First-principles data

* Rb₂(HTe)(SeH) (No. 6): r2SCAN+rVV10 effective electron mass at 23° to the a direction 0.42 m0, effective mass of electrons along the crystallographic b axis 0.51 m0, effective mass of electrons in the [101] direction 0.62 m0
* Ba₂LaNbO₆ (No. 148): r²SCAN conduction-band effective mass parallel to the ab plane 0.92 m0, effective mass of electrons along the crystallographic c axis 0.89 m0